Relaxed structures from a DFT study of these cases:
- the reaction Al(OH)* + F* + H2O(g) → Al(OH)2* + HF(g) at the added Al atom (originally bonded to 5 F) on α-AlF3(01-12) with one added AlF3 unit
- the reaction Al(OH)2* + F* → AlF(OH)2(g) at the added Al atom (originally bonded to 5 F) on α-AlF3(01-12) with one added AlF3 unit
- the reaction Al* + 3 F* → AlF3(g) at the added Al atom (originally bonded to 5 F) on α-AlF3(01-12) with one added AlF3 unit
- the reaction Al* + 3 F* + 2 H2O(g) → AlF(OH)2(g) + 2 HF(g) at the added Al atom (originally bonded to 5 F) on α-AlF3(01-12) with one added AlF3 unit
- the etch reaction AlF3(s) + 2 H2O(g) → AlF(OH)2(g) + 2 HF(g) of bulk AlF3 (R-3c)
- the added Al atom (originally bonded to 5 F) carrying 1 OH (the surface has 1 F fewer) on α-AlF3(01-12) with one added AlF3 unit
- the added Al atom (originally bonded to 5 F) carrying 2 OH (the surface has 2 F fewer) on α-AlF3(01-12) with one added AlF3 unit

They can include metastable forms and reference structures, such as a clean host or a free molecule. Learned potentials proposed many of the starting structures, and made any amorphous part.

A slab (Al49F145H2O2), relaxed in r2SCAN+rVV10 with the first 56 atoms held:
198
Lattice="13.872 0 0 0.5614 13.8607 0 0 0 32.5" pbc="T T F"
F 6.68 0.451 6
F 13.616 0.451 6.001
F 3.353 3.916 6
F 10.285 3.914 6.001
F 6.958 7.379 6.001
F 13.898 7.383 6
F 3.633 10.847 6
F 10.57 10.849 6.001
F 1.965 0.369 7.363
F 8.901 0.369 7.363
F 3.991 1.794 7.396
F 10.927 1.794 7.397
F 5.574 3.834 7.363
F 12.509 3.834 7.362
F 0.663 5.26 7.395
F 7.6 5.259 7.396
F 2.246 7.3 7.363
F 9.181 7.299 7.362
F 4.272 8.725 7.396
F 11.207 8.725 7.395
F 5.854 10.765 7.363
F 12.791 10.765 7.363
F 0.944 12.19 7.396
F 7.88 12.19 7.396
Al 0.153 0.141 7.579
Al 7.089 0.141 7.579
Al 3.762 3.606 7.579
Al 10.697 3.606 7.58
Al 0.434 7.072 7.579
Al 7.37 7.071 7.579
Al 4.042 10.536 7.579
Al 10.978 10.537 7.579
Al 3.605 0.18 7.966
Al 10.541 0.18 7.967
Al 0.277 3.646 7.966
Al 7.214 3.645 7.967
Al 3.886 7.111 7.966
Al 10.822 7.111 7.965
Al 0.559 10.576 7.966
Al 7.494 10.576 7.966
F 6.93 1.913 8.076
F 13.866 1.913 8.076
F 2.002 3.298 8.083
F 8.938 3.297 8.086
F 3.603 5.378 8.076
F 10.539 5.378 8.075
F 5.611 6.763 8.085
F 12.546 6.763 8.082
F 7.211 8.843 8.075
F 14.147 8.843 8.077
F 2.283 10.227 8.084
F 9.219 10.228 8.083
F 3.883 12.308 8.076
F 10.819 12.308 8.077
F 5.891 13.693 8.084
F 12.827 13.693 8.084
F 11.043 3.354 9.43
F 0.811 6.842 9.408
F 7.743 6.805 9.426
F 4.418 10.25 9.416
F 11.349 10.274 9.429
F 8.044 13.734 9.421
F 4.098 3.35 9.46
F 1.079 13.781 9.463
F 3.291 0.62 9.602
F 10.25 0.606 9.623
F 13.875 4.016 9.612
F 6.948 4.062 9.626
F 3.561 7.527 9.612
F 10.499 7.538 9.612
F 7.182 10.993 9.618
F 14.117 10.954 9.624
F 5.477 0.589 10.842
F 4.565 12.384 10.824
F 12.407 0.613 10.941
F 7.649 2.011 10.908
F 4.267 5.464 10.891
F 11.2 5.493 10.899
F 5.724 7.518 10.866
F 12.654 7.589 10.888
F 7.869 8.942 10.9
F 2.402 10.967 10.889
F 9.339 10.999 10.893
F 11.5 12.415 10.889
F 9.075 4.09 10.974
F 0.946 8.935 10.958
Al 7.223 0.274 11.138
F 0.684 2.023 11.084
F 2.124 4.055 11.051
Al 0.532 7.214 11.132
Al 7.469 7.198 11.143
Al 4.155 10.656 11.129
Al 11.093 10.68 11.147
Al 0.285 0.254 11.229
Al 3.903 3.722 11.22
Al 10.814 3.744 11.16
Al 3.76 0.254 11.301
Al 0.378 3.775 11.35
Al 4.007 7.189 11.341
Al 10.941 7.228 11.345
Al 10.69 0.287 11.365
Al 7.36 3.736 11.384
F 13.944 5.542 11.445
Al 0.688 10.663 11.377
Al 7.625 10.673 11.357
F 12.511 3.383 11.536
F 3.514 2 11.636
F 10.405 2.048 11.631
F 5.636 3.361 11.576
F 7.085 5.501 11.628
F 2.248 6.863 11.597
F 9.188 6.89 11.611
F 3.768 8.959 11.606
F 10.676 8.988 11.617
F 5.871 10.348 11.617
F 12.801 10.337 11.63
F 7.381 12.437 11.619
F 14.305 12.398 11.587
F 2.587 13.763 11.585
F 9.494 13.802 11.615
F 6.897 0.733 12.883
F 10.667 4.206 12.945
F 14.094 7.506 12.929
F 7.14 7.646 12.887
F 3.846 11.13 12.87
F 10.796 11.157 12.889
F 0.02 0.503 12.975
F 3.8 4.171 12.95
F 4.793 13.737 12.983
F 11.059 0.01 13.085
F 7.719 3.494 13.128
F 0.439 3.916 13.11
F 4.403 6.94 13.051
F 11.321 6.961 13.064
F 1.057 10.398 13.114
F 8.004 10.394 13.084
F 2.205 0.649 14.234
F 4.348 2.036 14.282
F 2.336 7.512 14.341
F 9.059 0.631 14.418
F 11.22 2.17 14.405
F 9.278 7.596 14.369
F 4.517 9.047 14.387
F 11.453 9.094 14.39
F 5.988 11.01 14.44
F 8.149 12.526 14.417
Al 7.322 0.401 14.526
F 2.234 3.374 14.548
F 7.851 5.608 14.541
Al 7.539 7.341 14.54
Al 4.248 10.78 14.513
Al 11.186 10.832 14.541
F 12.937 11.024 14.518
F 1.279 12.494 14.528
Al 10.912 3.887 14.632
F 5.737 4.075 14.592
Al 0.614 7.327 14.606
Al 3.919 0.345 14.717
Al 0.447 0.389 14.748
F 13.926 2.128 14.679
Al 3.985 3.781 14.726
Al 10.843 0.409 14.913
Al 0.539 3.797 14.91
Al 4.102 7.288 14.871
Al 11.024 7.367 14.882
Al 7.76 10.781 14.922
Al 7.476 3.841 14.998
F 0.879 5.593 15.007
Al 0.842 10.791 14.973
F 5.678 0.055 15.11
F 12.596 0.052 15.128
F 12.623 4.136 15.104
F 3.753 5.528 15.059
F 10.693 5.576 15.098
F 5.908 7.015 15.11
F 12.82 7.052 15.103
F 2.648 10.452 15.136
F 9.558 10.484 15.109
F 4.128 12.456 15.105
F 7.187 2.023 15.176
F 9.286 3.539 15.152
F 0.527 8.974 15.184
F 7.428 8.984 15.157
F 11.042 12.469 15.153
F 3.538 0.816 16.377
F 3.761 7.732 16.442
O 1.033 0.757 16.466
F 10.523 0.869 16.484
O 3.642 3.307 16.48
F 10.726 7.785 16.467
F 7.473 11.213 16.504
F 1.005 3.388 16.593
F 7.247 4.18 16.617
F 0.587 11.168 16.579
Al 2.297 2.075 16.972
H 0.856 0.125 17.171
H 4.29 3.478 17.172
F 2.366 1.987 18.611

A slab (Al49F145H2O2), relaxed in r2SCAN+rVV10 with the first 56 atoms held:
198
Lattice="13.872 0 0 0.5614 13.8607 0 0 0 32.5" pbc="T T F"
F 6.68 0.451 6
F 13.616 0.451 6.001
F 3.353 3.916 6
F 10.285 3.914 6.001
F 6.958 7.379 6.001
F 13.898 7.383 6
F 3.633 10.847 6
F 10.57 10.849 6.001
F 1.965 0.369 7.363
F 8.901 0.369 7.363
F 3.991 1.794 7.396
F 10.927 1.794 7.397
F 5.574 3.834 7.363
F 12.509 3.834 7.362
F 0.663 5.26 7.395
F 7.6 5.259 7.396
F 2.246 7.3 7.363
F 9.181 7.299 7.362
F 4.272 8.725 7.396
F 11.207 8.725 7.395
F 5.854 10.765 7.363
F 12.791 10.765 7.363
F 0.944 12.19 7.396
F 7.88 12.19 7.396
Al 0.153 0.141 7.579
Al 7.089 0.141 7.579
Al 3.762 3.606 7.579
Al 10.697 3.606 7.58
Al 0.434 7.072 7.579
Al 7.37 7.071 7.579
Al 4.042 10.536 7.579
Al 10.978 10.537 7.579
Al 3.605 0.18 7.966
Al 10.541 0.18 7.967
Al 0.277 3.646 7.966
Al 7.214 3.645 7.967
Al 3.886 7.111 7.966
Al 10.822 7.111 7.965
Al 0.559 10.576 7.966
Al 7.494 10.576 7.966
F 6.93 1.913 8.076
F 13.866 1.913 8.076
F 2.002 3.298 8.083
F 8.938 3.297 8.086
F 3.603 5.378 8.076
F 10.539 5.378 8.075
F 5.611 6.763 8.085
F 12.546 6.763 8.082
F 7.211 8.843 8.075
F 14.147 8.843 8.077
F 2.283 10.227 8.084
F 9.219 10.228 8.083
F 3.883 12.308 8.076
F 10.819 12.308 8.077
F 5.891 13.693 8.084
F 12.827 13.693 8.084
F 11.052 3.354 9.432
F 0.812 6.841 9.407
F 7.744 6.805 9.426
F 4.418 10.248 9.416
F 11.349 10.278 9.431
F 8.045 13.734 9.421
F 4.107 3.349 9.458
F 1.079 13.783 9.458
F 3.289 0.619 9.599
F 10.25 0.605 9.624
F 13.86 4.009 9.615
F 6.937 4.063 9.625
F 3.561 7.524 9.613
F 10.497 7.54 9.611
F 7.182 10.995 9.618
F 14.115 10.952 9.623
F 5.476 0.59 10.837
F 4.565 12.382 10.82
F 12.405 0.619 10.938
F 7.64 2.014 10.905
F 4.266 5.463 10.901
F 11.2 5.497 10.898
F 5.724 7.517 10.864
F 12.653 7.589 10.881
F 7.87 8.945 10.897
F 2.403 10.969 10.887
F 9.339 11.003 10.893
F 11.5 12.419 10.896
F 2.122 4.053 11.01
F 9.073 4.089 10.954
F 0.947 8.937 10.959
Al 7.221 0.276 11.137
F 0.679 2.022 11.089
Al 0.532 7.215 11.128
Al 7.47 7.202 11.142
Al 4.155 10.655 11.129
Al 11.094 10.684 11.15
Al 0.283 0.254 11.221
Al 3.895 3.719 11.216
Al 10.814 3.749 11.158
Al 3.759 0.251 11.297
Al 4.007 7.19 11.342
Al 10.942 7.232 11.344
Al 10.69 0.291 11.369
Al 7.358 3.741 11.379
Al 0.383 3.777 11.354
Al 0.688 10.665 11.378
Al 7.625 10.675 11.357
F 13.945 5.543 11.45
F 3.512 1.996 11.628
F 10.409 2.054 11.63
F 5.63 3.375 11.594
F 12.513 3.401 11.569
F 7.089 5.504 11.627
F 2.247 6.864 11.597
F 9.188 6.894 11.611
F 3.767 8.959 11.606
F 10.677 8.992 11.617
F 5.871 10.348 11.616
F 12.801 10.338 11.633
F 7.381 12.439 11.618
F 14.299 12.4 11.573
F 2.585 13.761 11.579
F 9.494 13.81 11.619
F 6.893 0.739 12.88
F 3.731 4.15 12.95
F 10.633 4.218 12.937
F 14.087 7.516 12.916
F 7.14 7.654 12.884
F 3.845 11.127 12.87
F 10.791 11.161 12.892
F 13.883 0.484 12.97
F 4.8 13.73 12.976
F 11.063 0.02 13.093
F 7.742 3.496 13.117
F 0.517 3.91 13.11
F 4.406 6.943 13.051
F 11.322 6.973 13.065
F 1.063 10.43 13.116
F 8.003 10.397 13.084
F 2.201 0.626 14.2
F 4.351 2.03 14.262
F 2.338 7.526 14.338
F 9.053 0.633 14.424
F 11.199 2.185 14.398
F 9.278 7.613 14.367
F 4.511 9.048 14.403
F 11.453 9.107 14.412
F 5.984 11.009 14.435
F 8.139 12.533 14.407
Al 7.316 0.408 14.524
F 5.738 4.087 14.512
F 7.856 5.618 14.529
Al 7.538 7.351 14.537
Al 4.242 10.782 14.517
Al 11.188 10.847 14.546
F 12.935 11.046 14.495
F 13.893 2.142 14.646
F 2.24 3.312 14.645
Al 10.891 3.901 14.619
Al 0.612 7.333 14.588
F 1.27 12.516 14.6
Al 3.914 0.344 14.704
Al 0.448 0.414 14.728
Al 3.997 3.777 14.717
Al 10.844 0.423 14.921
Al 0.534 3.804 14.931
Al 4.099 7.283 14.871
Al 11.023 7.377 14.884
Al 7.755 10.79 14.92
Al 7.464 3.853 14.976
F 3.745 5.521 15.038
F 0.88 5.606 14.961
Al 0.831 10.795 14.986
F 5.672 0.064 15.115
F 12.606 4.157 15.069
F 10.677 5.587 15.092
F 5.909 7.016 15.106
F 12.818 7.053 15.102
F 2.64 10.462 15.141
F 9.556 10.504 15.112
F 4.131 12.459 15.102
F 12.607 0.095 15.158
F 7.178 2.035 15.163
F 9.271 3.555 15.17
F 0.515 8.975 15.152
F 7.427 8.992 15.16
F 11.052 12.485 15.163
F 1.091 0.843 16.371
F 3.497 0.83 16.352
F 10.51 0.9 16.485
O 3.746 3.315 16.481
F 3.766 7.697 16.451
F 10.719 7.768 16.474
F 7.464 11.231 16.498
F 7.173 4.2 16.585
F 0.538 11.084 16.596
O 0.993 3.445 16.663
Al 2.341 2.149 16.95
H 4.432 3.459 17.141
H 0.429 3.571 17.43
F 2.362 2.01 18.587

A slab (Al49F145H2O2), relaxed in r2SCAN+rVV10 with the first 56 atoms held:
198
Lattice="13.872 0 0 0.5614 13.8607 0 0 0 32.5" pbc="T T F"
F 6.68 0.451 6
F 13.616 0.451 6.001
F 3.353 3.916 6
F 10.285 3.914 6.001
F 6.958 7.379 6.001
F 13.898 7.383 6
F 3.633 10.847 6
F 10.57 10.849 6.001
F 1.965 0.369 7.363
F 8.901 0.369 7.363
F 3.991 1.794 7.396
F 10.927 1.794 7.397
F 5.574 3.834 7.363
F 12.509 3.834 7.362
F 0.663 5.26 7.395
F 7.6 5.259 7.396
F 2.246 7.3 7.363
F 9.181 7.299 7.362
F 4.272 8.725 7.396
F 11.207 8.725 7.395
F 5.854 10.765 7.363
F 12.791 10.765 7.363
F 0.944 12.19 7.396
F 7.88 12.19 7.396
Al 0.153 0.141 7.579
Al 7.089 0.141 7.579
Al 3.762 3.606 7.579
Al 10.697 3.606 7.58
Al 0.434 7.072 7.579
Al 7.37 7.071 7.579
Al 4.042 10.536 7.579
Al 10.978 10.537 7.579
Al 3.605 0.18 7.966
Al 10.541 0.18 7.967
Al 0.277 3.646 7.966
Al 7.214 3.645 7.967
Al 3.886 7.111 7.966
Al 10.822 7.111 7.965
Al 0.559 10.576 7.966
Al 7.494 10.576 7.966
F 6.93 1.913 8.076
F 13.866 1.913 8.076
F 2.002 3.298 8.083
F 8.938 3.297 8.086
F 3.603 5.378 8.076
F 10.539 5.378 8.075
F 5.611 6.763 8.085
F 12.546 6.763 8.082
F 7.211 8.843 8.075
F 14.147 8.843 8.077
F 2.283 10.227 8.084
F 9.219 10.228 8.083
F 3.883 12.308 8.076
F 10.819 12.308 8.077
F 5.891 13.693 8.084
F 12.827 13.693 8.084
F 11.044 3.355 9.431
F 0.812 6.848 9.405
F 7.743 6.804 9.426
F 4.419 10.251 9.415
F 11.349 10.276 9.431
F 8.043 13.733 9.422
F 4.098 3.347 9.459
F 1.08 13.786 9.461
F 3.295 0.614 9.606
F 10.251 0.604 9.624
F 13.87 4.004 9.613
F 6.945 4.063 9.625
F 3.56 7.527 9.612
F 10.498 7.539 9.611
F 14.115 10.948 9.624
F 7.181 10.994 9.618
F 5.475 0.587 10.849
F 4.566 12.384 10.832
F 12.407 0.619 10.94
F 7.648 2.011 10.905
F 4.265 5.462 10.89
F 11.199 5.495 10.9
F 5.723 7.517 10.864
F 12.652 7.594 10.885
F 7.868 8.941 10.897
F 2.401 10.967 10.885
F 9.339 11.001 10.893
F 11.502 12.417 10.895
F 2.122 4.053 11.045
F 9.073 4.09 10.971
F 0.947 8.936 10.972
Al 7.223 0.274 11.139
F 0.682 2.022 11.104
Al 0.53 7.214 11.129
Al 7.468 7.199 11.143
Al 4.155 10.655 11.127
Al 0.283 0.253 11.225
Al 3.9 3.719 11.218
Al 10.812 3.746 11.161
Al 11.094 10.682 11.15
Al 3.759 0.252 11.315
Al 4.006 7.188 11.338
Al 10.94 7.23 11.345
Al 10.691 0.289 11.369
Al 7.358 3.737 11.383
Al 0.376 3.778 11.35
F 13.936 5.543 11.426
Al 0.687 10.665 11.38
Al 7.626 10.672 11.356
F 12.51 3.387 11.545
F 3.512 2 11.639
F 10.405 2.05 11.632
F 5.634 3.361 11.577
F 7.084 5.501 11.627
F 2.246 6.86 11.593
F 9.187 6.891 11.611
F 3.767 8.958 11.605
F 10.674 8.99 11.617
F 5.871 10.346 11.616
F 12.801 10.337 11.635
F 7.382 12.435 11.62
F 14.299 12.399 11.572
F 2.583 13.762 11.587
F 9.495 13.803 11.617
F 6.896 0.737 12.878
F 10.657 4.211 12.945
F 14.088 7.487 12.925
F 7.137 7.647 12.886
F 3.839 11.131 12.866
F 10.795 11.158 12.894
F 13.884 0.474 12.977
F 3.79 4.162 12.95
F 4.403 6.934 13.046
F 4.779 13.746 13.005
F 11.07 0.016 13.09
F 7.718 3.495 13.127
F 0.446 3.946 13.108
F 11.32 6.967 13.064
F 1.057 10.433 13.121
F 8.012 10.387 13.081
F 2.191 0.629 14.247
F 4.327 2.031 14.325
F 2.332 7.506 14.332
F 9.06 0.635 14.402
F 11.213 2.179 14.404
F 9.274 7.599 14.364
F 4.518 9.038 14.37
F 11.451 9.101 14.399
F 5.989 10.999 14.414
F 8.16 12.523 14.401
Al 7.326 0.398 14.518
F 7.845 5.609 14.544
Al 7.536 7.343 14.54
Al 4.248 10.766 14.501
Al 11.186 10.84 14.549
F 12.936 11.037 14.523
F 13.901 2.142 14.64
F 2.225 3.373 14.555
Al 10.903 3.895 14.633
F 5.729 4.07 14.583
Al 0.609 7.318 14.601
F 1.27 12.51 14.62
Al 0.437 0.408 14.738
Al 3.976 3.787 14.727
Al 3.914 0.343 14.762
Al 10.839 0.42 14.918
Al 0.528 3.803 14.906
Al 4.098 7.288 14.864
Al 11.021 7.372 14.883
Al 7.759 10.783 14.914
Al 7.469 3.839 14.996
F 3.748 5.533 15.05
F 0.877 5.592 15.021
Al 0.836 10.783 14.993
F 5.69 0.037 15.102
F 12.615 4.146 15.101
F 10.682 5.582 15.097
F 5.905 7.018 15.108
F 12.814 7.047 15.103
F 2.648 10.444 15.129
F 9.556 10.494 15.12
F 4.14 12.429 15.122
F 12.599 0.089 15.16
F 7.184 2.019 15.171
F 9.278 3.543 15.156
F 0.518 8.964 15.154
F 7.429 8.987 15.16
F 11.047 12.48 15.157
F 1.022 0.855 16.403
F 3.757 7.742 16.432
O 3.525 0.776 16.487
F 10.489 0.889 16.48
O 3.634 3.347 16.487
F 10.714 7.785 16.467
F 7.442 11.233 16.486
F 0.984 3.382 16.588
F 7.226 4.173 16.613
F 0.574 11.066 16.61
Al 2.309 2.113 16.985
H 3.468 0.029 17.093
H 4.328 3.454 17.148
F 2.276 2.031 18.624

A slab (Al49F145H2O2), relaxed in r2SCAN+rVV10 with the first 56 atoms held:
198
Lattice="13.872 0 0 0.5614 13.8607 0 0 0 32.5" pbc="T T F"
F 6.68 0.451 6
F 13.616 0.451 6.001
F 3.353 3.916 6
F 10.285 3.914 6.001
F 6.958 7.379 6.001
F 13.898 7.383 6
F 3.633 10.847 6
F 10.57 10.849 6.001
F 1.965 0.369 7.363
F 8.901 0.369 7.363
F 3.991 1.794 7.396
F 10.927 1.794 7.397
F 5.574 3.834 7.363
F 12.509 3.834 7.362
F 0.663 5.26 7.395
F 7.6 5.259 7.396
F 2.246 7.3 7.363
F 9.181 7.299 7.362
F 4.272 8.725 7.396
F 11.207 8.725 7.395
F 5.854 10.765 7.363
F 12.791 10.765 7.363
F 0.944 12.19 7.396
F 7.88 12.19 7.396
Al 0.153 0.141 7.579
Al 7.089 0.141 7.579
Al 3.762 3.606 7.579
Al 10.697 3.606 7.58
Al 0.434 7.072 7.579
Al 7.37 7.071 7.579
Al 4.042 10.536 7.579
Al 10.978 10.537 7.579
Al 3.605 0.18 7.966
Al 10.541 0.18 7.967
Al 0.277 3.646 7.966
Al 7.214 3.645 7.967
Al 3.886 7.111 7.966
Al 10.822 7.111 7.965
Al 0.559 10.576 7.966
Al 7.494 10.576 7.966
F 6.93 1.913 8.076
F 13.866 1.913 8.076
F 2.002 3.298 8.083
F 8.938 3.297 8.086
F 3.603 5.378 8.076
F 10.539 5.378 8.075
F 5.611 6.763 8.085
F 12.546 6.763 8.082
F 7.211 8.843 8.075
F 14.147 8.843 8.077
F 2.283 10.227 8.084
F 9.219 10.228 8.083
F 3.883 12.308 8.076
F 10.819 12.308 8.077
F 5.891 13.693 8.084
F 12.827 13.693 8.084
F 11.043 3.339 9.413
F 4.109 3.351 9.45
F 7.765 6.803 9.417
F 4.424 10.279 9.421
F 11.354 10.27 9.428
F 1.089 13.716 9.419
F 8.028 13.74 9.429
F 0.79 6.824 9.467
F 3.3 0.598 9.619
F 10.23 0.6 9.618
F 6.93 4.066 9.62
F 13.848 4.099 9.592
F 3.561 7.547 9.601
F 10.534 7.534 9.621
F 7.186 11 9.617
F 14.126 10.972 9.626
F 0.662 1.995 10.828
F 5.753 7.545 10.817
F 5.463 0.601 10.894
F 12.393 0.589 10.894
F 7.636 2.015 10.908
F 9.063 4.08 10.935
F 4.286 5.477 10.881
F 11.204 5.478 10.888
F 7.892 8.951 10.887
F 2.409 10.994 10.887
F 9.35 10.998 10.89
F 4.566 12.417 10.89
F 11.493 12.407 10.888
F 2.125 4.044 10.992
F 12.683 7.527 10.955
F 0.952 8.928 10.959
Al 0.277 0.26 11.133
Al 7.213 0.28 11.148
Al 10.802 3.737 11.132
Al 7.492 7.209 11.131
Al 4.163 10.678 11.138
Al 11.101 10.667 11.147
Al 3.899 3.739 11.203
Al 0.562 7.189 11.239
Al 0.384 3.725 11.286
Al 4.037 7.217 11.306
Al 3.749 0.283 11.363
Al 10.675 0.275 11.352
Al 7.348 3.747 11.371
Al 10.965 7.208 11.366
Al 0.7 10.658 11.371
Al 7.635 10.678 11.353
F 12.502 3.382 11.504
F 3.489 2.029 11.631
F 10.409 2.037 11.616
F 5.625 3.374 11.577
F 7.088 5.515 11.613
F 14.02 5.469 11.618
F 2.301 6.856 11.609
F 9.207 6.883 11.607
F 3.776 8.984 11.591
F 10.704 8.973 11.624
F 5.881 10.356 11.617
F 12.814 10.35 11.623
F 7.382 12.441 11.619
F 14.32 12.427 11.618
F 2.554 13.808 11.612
F 9.488 13.803 11.619
F 6.906 0.738 12.893
F 13.861 0.718 12.882
F 3.761 4.154 12.938
F 10.604 4.191 12.902
F 7.199 7.666 12.874
F 10.806 11.131 12.891
F 3.855 11.164 12.876
F 0.514 3.325 12.998
F 4.545 7.021 12.981
F 14.175 7.562 13
F 4.126 0.023 13.097
F 7.695 3.508 13.112
F 11.333 6.926 13.088
F 1.086 10.398 13.094
F 8.027 10.412 13.075
F 11.622 13.857 13.073
F 2.465 7.691 14.204
F 0.859 5.454 14.276
F 9.057 0.647 14.448
F 11.21 2.131 14.38
F 9.34 7.577 14.446
F 4.622 9.138 14.391
F 11.494 9.062 14.432
F 6.026 11.101 14.412
F 1.241 12.5 14.419
F 8.181 12.548 14.426
Al 0.38 0.358 14.526
Al 7.312 0.42 14.541
F 2.115 0.626 14.481
F 4.327 2.144 14.5
F 7.876 5.617 14.493
Al 7.599 7.357 14.53
Al 11.211 10.796 14.539
Al 4.286 10.866 14.519
F 12.953 11.01 14.478
F 2.241 3.394 14.642
Al 10.885 3.856 14.569
F 5.72 4.166 14.599
Al 0.528 3.744 14.732
Al 3.968 3.894 14.735
Al 0.784 7.227 14.742
Al 4.176 7.405 14.746
F 12.639 4.051 14.796
F 3.705 5.673 14.842
Al 3.901 0.431 14.948
Al 10.822 0.383 14.905
Al 11.133 7.315 14.923
Al 0.857 10.735 14.932
Al 7.782 10.805 14.912
Al 7.466 3.871 14.98
F 12.62 0.045 15.081
F 5.695 0.074 15.134
F 9.273 3.515 15.11
F 10.748 5.515 15.126
F 5.949 7.045 15.08
F 12.912 6.963 15.124
F 7.452 9.008 15.123
F 2.681 10.48 15.108
F 9.578 10.48 15.106
F 11.068 12.451 15.139
F 0.206 2.009 15.176
F 7.167 2.06 15.155
F 0.574 8.962 15.177
F 4.141 12.49 15.17
O 1.563 6.652 16.39
F 3.852 7.755 16.386
F 10.584 0.841 16.487
F 3.607 0.863 16.542
F 0.757 4.162 16.476
F 10.833 7.717 16.51
F 0.613 11.198 16.514
F 7.485 11.21 16.497
O 3.556 4.099 16.585
F 7.291 4.235 16.595
H 2.219 7.338 16.649
Al 2.118 5.098 17.11
H 3.816 3.413 17.214
F 2.135 5.115 18.742
